First-principles data

We ran r2SCAN+rVV10 on cubic Ba4PdTe3 [Im-3m, No. 229] (remark: without LO-TO splitting) and found that its highest zone-center phonon frequency is 118 cm⁻¹.

We ran r2SCAN+rVV10 on orthorhombic Cs2GeCl4 [Fmm2, No. 42] and found that its change of the mean refractive index with pressure is 97.60 10⁻³ per GPa, its largest stress-optic coefficient is 98.9 per TPa, its largest acousto-optic figure of merit for longitudinal sound is 492.8 10⁻¹⁵ s³/kg and its largest Brillouin figure n⁷p²/ρv is 6414.1 10⁻⁹ m² s/kg.

We ran DFT-r2SCAN on BaNb3O7 [I-4m2] and found that its formation energy is -2.92 eV per atom.

We ran r2SCAN+D4 on cubic Bi2HgS4 [Fd-3m, No. 227] and found that its density-of-states mass of the electrons is 0.101 mₑ, its electron mass in the lightest direction is 0.108 mₑ, its electron mass in the heaviest direction is 0.108 mₑ, its electrons' distance to the next band at their edge is 2.04 eV, its density-of-states mass of the holes is 6.164 mₑ and its hole mass in the lightest direction is 1.62 mₑ.

We ran DFT-r2SCAN on cubic CaMgIn6 [Fm-3m, No. 225] and found that its mean absorption of a small sphere in water from 700 to 1350 nm is 1.3 μm² per μm³ and its mean absorption of a small sphere in water from 400 to 700 nm is 7.1 μm² per μm³.

When tetragonal TlNbO3 [P4mm, No. 99] is calculated with r2SCAN+rVV10, the calculated least direct gap is 2.74 eV.

When orthorhombic RaAg2GeSe4 [I222, No. 23] is calculated with r2SCAN+rVV10, the hole mass in the heaviest direction is 0.58 mₑ, the holes' distance to the next band at their edge is 1.59 eV, the electrons' least distance to the next band, among the states near their edge is 1.75 eV, the holes' least distance to the next band, among the states near their edge is 1.49 eV and the greatest mass of either carrier in any direction is 0.58 mₑ.

When AcGaAlH [P3m1] is calculated with DFT-r2SCAN, the density is 6.77 g/cm³, the energy above competing phases is -42 meV/atom and the cohesive energy is 3.71 eV/atom.